Simulation summary

crystal  symmetry  system  functional  remark  result
hexagonal YAuP  P-6m2  -  DFT (PBEsol)  -  V/N 19.4 Å^3/atom
tetragonal NbNi4  I4/m  -  MS1  -  E_form -0.17 eV/atom
triclinic Ga3Sb3Te4Se2  P-1  on the lattice of Ga3Bi3Te4Se2  PET-OMAD-S (machine-learned potential)  -  frequency of the lowest Γ-point optical mode (negative values denote imaginary frequencies) -33.17 1/cm
orthorhombic VMn2Cd  Cmmm  -  DFT (PBEsol)  doubtful  average DOS within approximately ±0.4 eV of the Fermi level 0.719 states/eV per atom; electron spin polarization in an energy window around EF -26.29 %; highest Gamma-point phonon wavenumber of the calculated cell 286.1 1/cm; largest local spin magnetic moment μ_spin 2.117 μ_B
trigonal YScAu2Ge2  P3m1  -  PET-OMat-S (machine-learned potential)  -  Voigt–Reuss–Hill shear modulus 45.27 GPa; aggregate Young's modulus Y (VRH) 117.1 GPa; C11 169.6 GPa; C12 93.99 GPa; C13 55.70 GPa; C33 125.3 GPa
tetragonal LiAgGa2Se4  I-42m  -  DFT (PBEsol)  -  V/N 23.4 Å^3/atom
monoclinic AgSbSe  C2/m  -  r2SCAN+D4+SOC  -  V/N 25.4 Å^3/atom
CdSnTe2  R-3m  on the lattice of MgSnTe2  DFT (r2SCAN)  -  resistivity ρ at 300 K 107.8 μΩ·cm
orthorhombic AgPS  Pnma  at 3 GPa  WC  -  calculated VBM–CBM gap 0.00 eV
tetragonal palladium sulfide  P42/mmc  -  DFT (PBEsol)  -  bulk modulus B0 116 GPa
monoclinic In4Sn  C2/m  -  hybrid DFT (HSE06)  -  average DOS within approximately ±0.4 eV of the Fermi level 0.421 states/eV per atom
rhombohedral ScInN2  R3m  -1.5% biaxial strain in the (0001) plane  DFT (r2SCAN)  without LO-TO splitting  highest phonon wavenumber at q = 0 (without LO–TO splitting) 606 1/cm
cubic PdGa  Pm-3m  -  hybrid DFT (HSE06)  without LO-TO splitting  highest phonon wavenumber at q = 0 (without LO–TO splitting) 148 1/cm
monoclinic K2S2O5  P21/m  -0.75% biaxial strain in the (001) plane  DFT-LDA  -  calculated smallest valence-to-conduction band gap at the same k-point 3.458 eV
CsRbLi2Se2  P4mm  -  hybrid DFT (HSE06)  -  V/N 28.1 Å^3/atom
YScO4  Cm  -  MACE-MPA-0 (machine-learned potential)  -  bulk modulus B0 164 GPa